When cubic MgCu7 in Fm-3m is calculated with r2SCAN meta-GGA, the volume is 12.1 Å³/atom.

We ran r2SCAN meta-GGA on orthorhombic CeP2O7 in P212121 and found that its field gradient Vzz (Ce) is -5.72 ×10²¹ V/m² and its field gradient's asymmetry (Ce) is 0.46.

When Mg3Rh3Zn in Cmmm is calculated with r2SCAN meta-GGA, the unscreened plasma energy of free electrons is 4.95 eV, the least unscreened plasma energy over polarisations is 4.70 eV, the lowest plasmon is 12.25 eV, the plasmonic quality −ε1/ε2 at 633 nm is 0.22, the sunlight absorbed by an opaque piece is 41 % and the daylight through a 10 nm film is 32 %.

When TiPdCu in I4mm is calculated with r2SCAN meta-GGA, the width of hyperbolic range is 0.00 eV and the mean interband ε2 from 800 to 2500 nm is 20.

We ran r2SCAN meta-GGA on orthorhombic Sc5Al in Cmmm and found that its states at the Fermi level is 0.54 per eV per atom.

We ran r2SCAN+rVV10 on monoclinic C6H5N2O6Rb in P21/c and found that its nearest neighbours (O–H) is 0.97 Å, its nearest neighbours (C–H) is 1.08 Å, its nearest neighbours (O–N) is 1.23 Å, its nearest neighbours (C–O) is 1.26 Å, its nearest neighbours (C–C) is 1.36 Å and its nearest neighbours (Rb–O) is 2.91 Å.

We ran r2SCAN meta-GGA on LaNb4O6 in P4/mmm and found that its wavelength (dip in reflectance) is 400 nm and its reflectance (dip in reflectance) is 31 %.

We ran r2SCAN meta-GGA on hexagonal ScAgGe in P-62m and found that its interband ε2 (3 eV) is 16 and its interband ε2 (5 eV) is 8.3.